{"formula": "amorphous In-Ga oxide (In:Ga = 1:2)", "case": "O atom (neighbours Ga at 1.81 Å (which has 4 O), Ga at 1.87 Å (4 O), In at 2.20 Å (6 O)), defect-free, quenched sample 6, 1 eV broadening, energy scale calibrated to ZnO's measured peak", "xc": "r2SCAN with a full core hole", "remark": "not checked against measurements; a learned potential made the glass", "peak absorption cross section at the oxygen K edge (1st peak out of 3) [Mb]": 1.09, "O K-edge XAS peak cross-section (peak 2 of 3) [Mb]": 1.08, "photoabsorption cross-section σ at the 3rd of 3 O K-edge peaks [Mb]": 0.59}
{"formula": "amorphous In-Ga-Zn oxide (In:Ga:Zn = 1:4:1)", "case": "O atom (of a hydroxyl; neighbours Ga at 1.97 Å (which has 5 O), Ga at 2.03 Å (5 O); H at 0.976 Å; 0.98 Å from the defect) at interstitial H (charge +1; as a hydroxyl; nearest metals Ga at 2.5 Å, Ga at 2.5 Å, Ga at 2.7 Å, Ga at 2.7 Å and Ga at 2.8 Å), 1 eV broadening, energy scale calibrated to ZnO's measured peak", "xc": "LAK with a full core hole on r2SCAN geometries", "remark": "not checked against measurements; a learned potential made the glass", "peak absorption cross section at the oxygen K edge (1st peak out of 3) [Mb]": 1.68, "O K-edge XAS peak cross-section (peak 2 of 3) [Mb]": 0.82, "photoabsorption cross-section σ at the 3rd of 3 O K-edge peaks [Mb]": 0.76}